Calculated properties

HSE06 hybrid DFT run on InAl5P2Sb4 (P1), Zn substituting for In, 1 in 4 finished: calculated widest gap in the density of states around EF = 0.852 eV, calculated occupied-unoccupied gap = 0.000 eV
r2SCAN+D3(BJ)-ATM run on Cd3Zn2SSe4 (Cm), neutral Zn-on-Cd antisite (next to 4 Se), 30-atom cell, from the pure elements (remark: doubtful: it includes the strain energy of another functional's geometry) finished: E_f = -0.21 eV
HSE06 hybrid DFT run on ordered HgS0.5Se0.5 (I-42d, #122), (110) surface plane, thickness t = 10.6 Å finished: calculated bandgap energy = 1.13 eV
DFT (PBEsol) run on Sc2ZnVO6 (P1, #1) finished: max. atomic spin moment ms = 0.756 Bohr magnetons
DFT (PBEsol) run on Fe6PdNi5 (Cmmm), (010) surface, 10.6 Å film finished: workfunction = 4.71 eV
DFT (PBEsol) run on Pb3S2Se (Immm, #71), (001) surface plane, thickness t = 12.7 Å finished: valence band maximum below the vacuum level = 4.47 eV
rVV10 run on ordered Sn0.5Ge0.5Se (P21/c, #14), two-dimensional (2D) nanosheet, 1 monolayer (remark: doubtful: it relaxed to a cell whose proportions differ from the given one's by over 8%) finished: valence band maximum below the vacuum level = 4.66 eV
PET-OMat-S (machine-learned potential) run on Rh6Zn5B (Immm) finished: volume per atom = 13.2 Å³ per atom
DFT (PBEsol) run on wurtz-stannite Ag2CdSiS4, point defect Nb_Cd, 1 of 4 replaced finished: total magnetization of the cell = 0.999 Bohr magnetons, max. atomic spin moment ms = 0.538 Bohr magnetons
SevenNet-l3i5 (machine-learned potential) run on Ir4P3N5 (P1, #1) finished: bulk modulus = 157 GPa
HSE06 hybrid DFT run on LaVO3, film with its surfaces parallel to the (100) planes, about 8 Å thick, with sulfur in place of the outermost oxygen finished: magnetic moment = 0.40 μB per atom
MACE-MPA-0 (machine-learned potential) run on FeAl5Cd (Ama2, #40) finished: heat of formation = -0.09 eV/atom
HSEsol run on ZrCoSi (Pnma, #62) finished: density of states within about 0.4 eV of the Fermi energy = 0.448 states/eV per atom
HSE06 hybrid DFT run on ordered Cd0.5Zn0.5S (Pmn21, #31) finished: unit cell dimension a = 3.980 Å, unit-cell parameter b = 6.992 Å, unit cell dimension c = 6.489 Å, density ρ = 4.449 g cm⁻³, mean NN distance = 2.396 Å, closest atom–atom distance = 2.342 Å
r2SCAN meta-GGA run on FeC6N6H8O2 (C2/m, #12) finished: max. atomic spin moment ms = 3.674 Bohr magnetons
r2SCAN meta-GGA run on ordered In0.25Ga0.5Al0.25P (Pmm2, #25), neutral point defect V_Al, 32-atom cell, chemical potentials of the pure elements (remark: doubtful) finished: E_f = 5.22 eV
SG4 run on Ta2MoCo (P4/mmm, #123), (110) surface plane, thickness t = 6.7 Å finished: density of states within about 0.2 eV of the Fermi energy = 0.979 states/eV per atom
HSE03 run on GaAlAsSb (Cm), (010) surface, 10.6 Å film finished: workfunction = 4.46 eV
Stillinger-Weber (force field) run on ordered CdS0.8Se0.2 (I-4, #82) finished: lowest ω_opt(Γ) (< 0 if imaginary) = 116.7 cm^-1
DFT (PBEsol) run on La4PtSeS2 (P2/m, #10), point defect Br_S (site 1 of 2), 1 of 8 replaced finished: density of states within about 0.4 eV of the Fermi energy = 0.639 states/eV per atom
optPBE-vdW run on Hf2Zr16Zn3N3 (P-1, #2), pair in the far arrangement finished: density of states within about 0.4 eV of the Fermi energy = 0.853 states/eV per atom
DFT-LDA run on Sr2NiO3Cl (P4/nmm, #129) finished: density of states within about 0.4 eV of the Fermi energy = 0.457 states/eV per atom, spin polarization near the Fermi level = -0.28 %, max. atomic spin moment ms = 0.552 Bohr magnetons
OFR2 run on CoNi4Si10 (I4/m, #87), (100) surface plane, thickness t = 8.5 Å (remark: doubtful: it includes the strain energy of another functional's geometry) finished: surface energy σ = 1.76 J m-2
r2SCAN meta-GGA run on Cd3O2S (Cc, #9), point defect Au_Cd (next to 3 O), 1 of 18 replaced finished: total magnetization of the cell = 1 Bohr magnetons, max. atomic spin moment ms = 0.290 Bohr magnetons
HSE06 hybrid DFT run on PbFAt, point defect Ag_Pb in a sheet, 1 of 8 replaced finished: calculated widest gap in the density of states around EF = 1.800 eV, calculated occupied-unoccupied gap = 0.000 eV
MS1 run on MoSSe (R3m, #160), two-dimensional (2D) nanosheet, 2L (remark: doubtful) finished: valence band maximum below the vacuum level = 4.81 eV
r2SCAN+rVV10+SOC run on Ta3Al (Cmcm, #63), (010) surface plane, thickness t = 14.2 Å finished: density of states within about 0.2 eV of the Fermi energy = 0.737 states/eV per atom
PET-OMat-S (machine-learned potential) run on CaCu2Si (R-3m, #166), (11-20) surface plane, thickness t = 4.1 Å finished: surface energy σ = 1.07 J m-2
r2SCAN meta-GGA run on RbNaSe (P4/nmm, #129), (100) surface plane, thickness t = 7.2 Å finished: valence band maximum below the vacuum level = 3.91 eV
DFT-LDA run on GeSi7C7Sn (P3m1, #156) finished: density of states within about 0.4 eV of the Fermi energy = 0.130 states/eV per atom
HSE06 hybrid DFT run on Pb3CdSnS5 (Cm, #8), neutral point defect V_Pb (site 2 of 3), 30-atom cell, chemical potentials of the pure elements (remark: doubtful: it includes the strain energy of another functional's geometry) finished: E_f = 1.17 eV
HSE06 hybrid DFT run on WVO4 (P-421m, #113), (001) surface plane, thickness t = 11.1 Å finished: valence band maximum below the vacuum level = 5.58 eV